Crystal; Symmetry; System; Functional; Result
orthorhombic YSc₃InN₅; Imm2, #44; at 5 GPa; DFT (r2SCAN); calculated bandgap 1.04 eV
BaBrI; F-43m; at 2 GPa; DFT (PBEsol); lowest ω_opt(Γ) (< 0 if imaginary) 94.22 1/cm
3R-MoSe₂; -; +1.5% biaxial strain in the (0001) plane, other dimensions held; rev-vdW-DF2; lowest ω_opt(Γ) (< 0 if imaginary) 160.5 1/cm
WReO6; -; sheet, +0.5% biaxial strain in its plane; DFT (PBEsol); "geometric thickness (center to center of the outermost atoms) 6.219 Å; d_max from O to its first coordination shell 1.965 Å"